crystal	space group	system	theory	remark	result
Fr2O	R-3m	-	HSE06	-	computed direct gap Eg^dir 2.30 eV; computed electronic band gap Eg with SOC included 1.59 eV
Lu6Nb3C8	P1	-	r²SCAN	-	volume 14.3 Å³ per atom
Ge3Mo2O12	C2/c	-	HSE06	-	computed direct gap Eg^dir 3.89 eV; computed electronic band gap Eg with SOC included 3.86 eV
monoclinic Ba5Ge2N6	C2/c	-	r2SCAN+rVV10	-	bulk modulus B0 72 GPa
tetragonal HgS5	P-4b2	-	r2SCAN+rVV10	-	D_calc 3.42 g/cm^3; energy above the convex hull of competing phases 180 meV atom⁻¹; cohesive energy of the solid 2.59 eV atom⁻¹
monoclinic CuIn2VSe4	C2	-	r2SCAN+rVV10	-	ΔHf -0.51 eV atom⁻¹
orthorhombic AcRhSi3	Cmcm	(100) face	r²SCAN	-	surface formation energy 1.13 J/m^2
LaGaTeO6	P-31c	-	r²SCAN	-	rigidity modulus 60 GPa; Young's modulus 158 GPa
monoclinic LaBi7S12	P2_1/m	-	r2SCAN+rVV10	-	net spin moment 0.00 μB per atom
tetragonal Ir2TaO6	P4_2/mnm	-	r²SCAN	-	bulk modulus B0 281 GPa
triclinic Ca3Zr5O13	P-1	-	r²SCAN	-	energy above the convex hull of competing phases 80 meV atom⁻¹
tetragonal ThSiS4	I4_1/acd	(101) face	r²SCAN	-	surface formation energy 0.35 J/m^2
tetragonal Li2Mg3SnP4	P-42m	-	HSE06	-	computed Eg 1.67 eV
Sc4SeS4	C2221	-	r²SCAN	-	volume 20.4 Å³ per atom
tetragonal ZrTaC2	I4_1/amd	(100) face	r²SCAN	-	surface formation energy 1.60 J/m^2
orthorhombic Li3Ga7N8	Pmc2_1	-	r²SCAN	-	ΔHf -0.59 eV atom⁻¹
orthorhombic TiTa2N5	Cmcm	-	r²SCAN	-	rigidity modulus 72 GPa; Young's modulus 196 GPa
orthorhombic Y3GeSi4	Amm2	-	HSE06	-	net spin moment 0.00 μB per atom
triclinic ordered Cs2NiTe2.5S0.5	P1	-	r2SCAN+rVV10	-	rigidity modulus 8 GPa; Young's modulus 21 GPa
tetragonal YFe11Si	P4/nmm	-	PBEsol	the magnetic order is undecided	net spin moment 1.59 μB per atom
cubic Sc2OsGa	Fm-3m	(110) face	r²SCAN	-	WF 3.90 eV
1T-PtSe2	P-3m1	-	r2SCAN+rVV10	-	bulk modulus B0 46 GPa
rhombohedral TiRuB3	R-3m	-	r²SCAN	-	bulk modulus B0 253 GPa
orthorhombic SiAsSe	Pnna	(100) face, against: water	band alignment (HSE06, as a correction to r2SCAN+rVV10)	-	band-edge margin for hydrogen production at pH 7 with the HSE06 hybrid functional 0.83 eV; HSE06 driving force for water oxidation at pH 7 0.67 eV; minimum HSE06 band-edge margin of the lowest-energy surface for straddling the water redox potentials at neutral pH 0.67 eV
rhombohedral Ba3IrO6	R-3c	-	r²SCAN	-	net spin moment 0.00 μB per atom
monoclinic NiB36N36	C2/m	-	r2SCAN+rVV10	-	D_calc 2.40 g/cm^3; energy above the convex hull of competing phases 37 meV atom⁻¹; cohesive energy of the solid 6.89 eV atom⁻¹
tetragonal Ti2Co2Ga10H	I4mm	-	r²SCAN	-	ΔHf -0.23 eV atom⁻¹
monoclinic Bi3Ga5O12	P2	-	HSE06	-	computed Eg 2.98 eV
CuMnO3	P-1	-	r2SCAN+U	-	rigidity modulus 79 GPa; Young's modulus 205 GPa
tetragonal Mo3Ga2	P4/mbm	-	r²SCAN	-	ΔHf 0.04 eV atom⁻¹
trigonal Na6Cd4(O2)(SO4)6	P3	-	r²SCAN	-	net spin moment 0.00 μB per atom
orthorhombic Nd2HfBO2N3	Pnma	-	r²SCAN	-	rigidity modulus 74 GPa; Young's modulus 193 GPa